Simulation summary

PBEsol predicts that AuRbSe2Te [C2/c, no. 15] has an average nearest-neighbor distance at the 9-coordinate Rb site of 3.600 angstrom.